Calculations on Co(PF6)2 (P-1, no. 2) with r2SCAN+U+rVV10 and HSE06 yield an ε_s of 4.2.
With r2SCAN meta-GGA, we obtain for PtGaTaO6 (P4_2nm, no. 102) (absolute temperature 300 K) a third- to second-order force ratio F_3/F_2 in percent at classical thermal displacements of 14, a percent of heat-carrying phonon scattering due to four-phonon processes of 4 and a wave-like tunneling share of κ_L in percent of 3.
Calculations on electron carriers in In3(BF4)F2 (Cmcm, no. 63) with HSE06 with spin–orbit coupling yield a Seebeck coefficient S at T = 300 K and doping concentration 1e+18 cm⁻³ of -545 μV/K, a Seebeck coefficient S at T = 300 K and doping concentration 1e+19 cm⁻³ of -348 μV/K, a Seebeck coefficient S at T = 300 K and doping concentration 1e+20 cm⁻³ of -163 μV/K and a Seebeck coefficient S at T = 300 K and doping concentration 1e+21 cm⁻³ of -46 μV/K.
With r2SCAN meta-GGA, we obtain for yavapaiite-type BaGe(PO4)2 an average on-site force constant of Ba of 87 N/m, an average on-site force constant of Ge of 456 N/m, an average on-site force constant of P of 1026 N/m and an average on-site force constant of O of 364 N/m.
With r2SCAN meta-GGA, we obtain for CaTi2O2(PO4)2 (Fdd2, no. 43) a largest linear electro-optic coefficient of 20.3 pm/V, a maximum n³r of 163 pm/V and a highest n³r normalized by the relative permittivity in the field direction of 8.35 pm/V.
With r2SCAN meta-GGA, we obtain for ZrW2O8 (Pmn2_1, no. 31) a cohesive energy including spin-orbit coupling of 6.60 eV per atom.
With r2SCAN meta-GGA, we obtain for Ba4SnF10 (I4/m, no. 87) (remark: has imaginary modes; without LO-TO splitting) a highest optical phonon frequency at Γ of 309 cm⁻¹.
With r2SCAN with spin–orbit coupling, we obtain for CuNb3O8 (P2_1/c, no. 14) (remark: The undoped crystal's own electrons and holes change the coefficient by 10 μV/K or more up to 10¹⁹ per cm³ at 600 K and up to 10²⁰ at 900 K, and the second set's often at heavier doping and lower temperature too. Those values, of which some even have their sign reversed, hang on the gap, and on giving electrons and holes the same relaxation time. r2SCAN usually makes a gap too narrow. HSE06 gives these bands a gap of 1.76 eV; The holes are so heavy that they may hop rather than move in bands, which the calculation assumes) a σ/τ (undoped, 600 K) of 0.0026 ×10¹⁸ per Ω m s and a σ/τ (undoped, 900 K) of 0.047 ×10¹⁸ per Ω m s.